DFT results

Calculations on rhodium monoboride (RhB) (space group P-6m2) with DFT (r2SCAN) yield a modulus of rigidity of 63 GPa and a Young's modulus of 177 GPa.

Calculations on Cu2CdGeTe2Se2 (space group C2) with r2SCAN+rVV10 yield a modulus of rigidity of 23 GPa and a Young's modulus of 62 GPa.

With DFT (r2SCAN), we obtain for Ge5Si (space group Cmc21) a modulus of rigidity of 58 GPa and a Young's modulus of 139 GPa.

With DFT (r2SCAN), we obtain for Y3Ir4Pb2 (space group I4/mmm) a modulus of rigidity of 13 GPa and a Young's modulus of 37 GPa.

Calculations on In4SnSe2S6 (space group Pmma) with r2SCAN+rVV10 yield a modulus of rigidity of 23 GPa and a Young's modulus of 59 GPa.

Calculations on ZnBeS2 (space group Pca21) with DFT (r2SCAN) yield a modulus of rigidity of 50 GPa and a Young's modulus of 125 GPa.

With r2SCAN+rVV10, we obtain for SnO(SeO4) (space group C2/c) a modulus of rigidity of 29 GPa and a Young's modulus of 76 GPa.

With DFT (r2SCAN), we obtain for ScZrFeAl3 (space group R3m) a modulus of rigidity of 81 GPa and a Young's modulus of 194 GPa.

Calculations on BiSc3O6 (space group Ia-3) with DFT (r2SCAN) yield a modulus of rigidity of 68 GPa and a Young's modulus of 179 GPa.

Calculations on PdAlF6 (space group P-1) with DFT (r2SCAN) yield a modulus of rigidity of 40 GPa and a Young's modulus of 93 GPa.

With r2SCAN+rVV10, we obtain for CdSeS (space group P213) a modulus of rigidity of 25 GPa and a Young's modulus of 66 GPa.

With DFT (r2SCAN), we obtain for K7LaIrTa7O24 (space group P1) a modulus of rigidity of 121 GPa and a Young's modulus of 303 GPa.